First-principles data

compound, symmetry, system, theory, remark, result
free-standing (101) slab of polar orthorhombic (Pca21) ZrO2 with 12 cation layers, -, "polar direction c, 37 Å² surface cell with 1 F⁻ attached to the positive face and 1 O exchanged for F on the negative face", r2SCAN+rVV10, not checked against measurements, mean bond length of F bound to 1 cation (at the polarization's negative face) 1.92 Å; mean Bader charge of F bound to 1 cation (at the polarization's negative face) -0.71 e; mean bond length of O bound to 3 cations (at the polarization's negative face) 2.13 Å; mean Bader charge of O bound to 3 cations (at the polarization's negative face) -1.32 e
orthorhombic TiSi2, #70, "rhodium on the silicon site (Rh_Si), cell axes in order of increasing length a, b, c", r2SCAN, -, relaxation volume (192-site supercell) 4.0 Å³; distance from the defect atom to the nearest Si atom 2.51 Å; Bader charge of the Rh defect atom -1.02 e
"cleavage of hydrogen from surface-bound CH2C, with CHC and H both staying adsorbed, on RuAl(100) terminated by aluminum", -, -, optB88-vdW//rev-vdW-DF2, not checked against measurements, reaction energy (each species adsorbed separately) 0.09 eV
gas-phase reaction Nb(OMe)5 → Nb(OMe)4 + OMe, -, -, a collision-limit estimate on ωB97M(2)//PBE0-D3(BJ), not checked against measurements, log10 of an upper bound on the high-pressure rate constant in s⁻¹ (200 °C) -23.0; log10 of an upper bound on the high-pressure rate constant in s⁻¹ (300 °C) -15.7; log10 of an upper bound on the high-pressure rate constant in s⁻¹ (400 °C) -10.6
"two-step (AB) thermal ALD of Ru on single-crystal Ru(0001), A = RuO4, B = SiH(CH3)3", -, "doses: 10 Pa for 2 s then 100 Pa for 10 s, with 5 s purges", a mean-field microkinetic model on RPBE//rev-vdW-DF2 (worse than guessing on published processes), "this model missed its lab check; no growth of Ru, with solid C favoured; that may be false, as this functional puts deposition too far uphill", net Ru growth per cycle (100 °C) 0.00 atoms/nm²; net Ru growth per cycle (200 °C) 0.00 atoms/nm²
gas-phase dissociative ionization e⁻ + dmae → CH2NMe2 + HCHO⁺ + 2 e⁻, -, parent molecule: 2-dimethylaminoethoxyl radical, PBE0-D3(BJ)//ωB97X-D3(BJ), not checked against measurements, thermochemical threshold energy at 0 K 11.06 eV
am-InGaZnO4, -, "O atom (bonded to 2 In, 1 Ga and 1 Zn at 1.90 to 2.30 Å), defect-free, melt-quenched sample 3", LAK on r2SCAN geometries, such values missed their lab check; a learned potential made the glass, quadrupole coupling C_Q of ¹⁷O 1.85 MHz
O-site N dopant in amorphous InGaZnO (In/Ga/Zn = 1/1/2), -, average over sites, DD-PBE0, "a learned potential made the glass; not checked against measurements, and a related check on crystals missed; a single hole may be bound too weakly", effective correlation energy U 0.08 eV
the reaction CH3CHCHC(CH3)O* → CH3CCHC(CH3)O* + H* on Al/Ir-terminated IrAl(110), -, -, harmonic transition-state theory on rev-vdW-DF2, this method missed its lab check on barriers, "log10 of the forward rate constant in s⁻¹ (200 °C) 6.1; log10 of the forward rate constant in s⁻¹ (300 °C) 7.4; log10 of the forward rate constant in s⁻¹ (400 °C) 8.3; log10 of the backward rate constant in s⁻¹ (300 °C, per site at unit coverages) 4.0; log10 of the reaction probability per collision from the gas (300 °C) 0.0"
a-SiO2 (4.1 OH/nm²), -, "reaction [C4H12NSi]* + Ru(PhEt)(Et-chd) → [C4H12NSi]Ru(PhEt)* + Et-chd (Ru(PhEt)(Et-chd) = (1-ethyl-1,4-cyclohexadiene)(ethylbenzene)ruthenium) at a full inhibitor layer of bis(dimethylamino)dimethylsilane (bound by SiMe2(NMe2)2 + H* → SiC4H12N* + C2H7N; 2.1 per nm²), surface cell area 1.45 nm²", rev-vdW-DF2//r2SCAN+rVV10, not checked against measurements; one patch of a glass that a learned potential made; the separated products may be too high; the slab has a lower form, reaction energy (from the separated reactants to the separated products) 2.17 eV
"Mo(110), with half a layer of O in threefold hollows (2×1)", -, "C atom (bonded to 3 H and C) of intact adsorbed EtSH, coverage 0.89 per nm²", RPBE ΔSCF on r2SCAN+rVV10 geometries, "its lab check passed, but had no case like this; at best metastable, as a reacted form is lower; the hole is probably overscreened in this small cell", "core-level C 1s binding energy (from the Fermi level, calibrated to one measured line) 285.45 eV"
the aqueous reaction SiH3F + H2O → HF + SiH3(OH), -, "undissociated molecules at 1 mol/L in pure water, no explicit solvent", LC-ωPBE-D3(BJ)/SMD//B3LYP-D4, checked against only a few measurements; the continuum hydrates HF too weakly, Gibbs energy of reaction at 25 °C 31.3 kJ/mol
amorphous In-Zn oxide (In:Zn = 1:1), -, "Zn atom (bonded to 4 O; 3.26 Å from the defect) at an O vacancy holding one H (charge +1; as H on metal; the missing O was bonded to 3 In and 1 Zn; nearest metals In at 2.0 Å, In at 2.3 Å, In at 2.5 Å, Zn at 2.6 Å and Zn at 2.6 Å)", r2SCAN, "not checked against measurements; a learned potential made the glass; without the cell's charged background, about 0.2 eV higher per unit of positive charge; with the core hole its sign may differ", initial-state Zn 1s binding-energy shift (relative to its element's mean in the defect-free film) 0.02 eV; initial-state Zn 1s binding-energy shift (relative to the same atom without the defect) 0.07 eV
Ir(111) with Cr in a quarter of its top layer, -, -, PBEsol, the added element's arrangement is assumed, d-band centre of top-layer Cr relative to the Fermi level -0.11 eV; d-band centre of top-layer Ir relative to the Fermi level -2.12 eV
one Y atom on free-standing pristine monolayer 1T-PtS2, -, "where it lands, in a periodic sheet of 48 atoms", r2SCAN+rVV10, -, highest filled level relative to the vacuum (on the atom's side) -4.90 eV; lowest empty level relative to the vacuum (on the atom's side) -4.40 eV
cubic TiN, #225, "ruthenium on the nitrogen site (Ru_N), Δμi ≤ 0 and vacancy E_f ≥ 0 as the only bounds on the rich limits, no limits from other compounds", optB86b-vdW on r2SCAN geometries, not checked against measurements, "solution energy (Ti-rich, Ru from bulk Ru) 5.27 eV; solution energy (N-rich, Ru from bulk Ru) 7.78 eV"